DFT results

* aqueous [MoO3(C2H4NO2)(H2O)]⁻, octahedral, singlet, ligand bound by 1 amine N and 1 carboxyl O; ligand, in any protonation state: glycinate: B3LYP-D4/C-PCM with 12 explicit outer waters avg. d(Mo–O_carboxyl) 2.204 Å, ⟨r(Mo–N_amine)⟩ 2.322 Å, ⟨r(Mo–O_oxo)⟩ 1.746 Å, Mo–water bond distance (avg.) 2.318 Å, count of donated hydrogen bonds to outer-sphere water 3, number of HOH···solute hydrogen bonds from the outer waters 8